Simulation summary

wurtzite GaN (P63mc), B on Ga's site next to S on N's site | HSE06 | complex binding energy (energy cost of separating the pair) for (B_Ga–S_N)• formed from B_Ga× + S_N•: 0.80 eV
fluorite calcium difluoride, O–Na defect pair (O_F–Na_Ca) | HSE06 (remark: the host may rearrange around Na_Ca–O_F(0)) | complex binding energy (energy cost of separating the pair) for neutral defects: 1.90 eV
hafnium dioxide (HfO₂) (Pca2₁), oxygen–hafnium divacancy (V_O–V_Hf) | HSE06 (remark: the host may rearrange around v_Hf–v_O(+2); a lower state of v_Hf–v_O(+2) may be missing; v_Hf(0) can rearrange into a lower defect; the host may rearrange around v_Hf(0); v_Hf can rearrange into a lower defect) | complex binding energy (energy cost of separating the pair) for (V_Hf–V_O)•• formed from V_Hf× + V_O••: 1.53 eV
alpha-aluminium oxide (R-3c), vacancy–F defect pair (V_O–F_O) | HSE06 | complex binding energy (energy cost of separating the pair) for Fermi level at the valence band maximum: -0.62 eV | complex binding energy (energy cost of separating the pair) for Fermi level in the middle of the gap: 0.05 eV | complex binding energy (energy cost of separating the pair) for neutral defects: 1.40 eV
beta-Ga2O3 (C2/m), C on O's site next to F on O's site | HSE06 (remark: C_O–F_O(+6) may not be converged; C_O(+5) may not be converged) | complex binding energy (energy cost of separating the pair) for Fermi level at the host's own trapped hole's level: -1.24 eV
hexagonal lanthanum(III) oxide, Hf–Ge defect pair (Hf_La–Ge_La) | PBE0 (remark: the host may rearrange around Ge_La–Hf_La(0)) | complex binding energy (energy cost of separating the pair) for (Ge_La–Hf_La)× formed from Ge_La′ + Hf_La•: 0.53 eV
aluminium nitride (AlN), Li–B defect pair (Li_Al–B_Al) | HSE06 | complex binding energy (energy cost of separating the pair) for (B_Al–Li_Al)× formed from B_Al× + Li_Al×: 0.52 eV | complex binding energy (energy cost of separating the pair) for (B_Al–Li_Al)′ formed from B_Al× + Li_Al′: 0.45 eV | complex binding energy (energy cost of separating the pair) for (B_Al–Li_Al)′′ formed from B_Al× + Li_Al′′: 0.18 eV
rutile germanium oxide, H–N defect pair (Hᵢ–N_O) | PBE0 | complex binding energy (energy cost of separating the pair) for (N_O–Hᵢ)• formed from N_O× + Hᵢ•: 0.08 eV | complex binding energy (energy cost of separating the pair) for (N_O–Hᵢ)× formed from N_O′ + Hᵢ•: 1.93 eV